According to DFT (PBEsol), B diffusion along the Σ11 (113)[1-10] symmetric tilt grain boundary in bcc W (remark: the same calculation in r2SCAN missed its lab check) has a ΔE for moving the solute from its most stable bulk W site to the segregation site (negative = downhill) of -4.42 eV.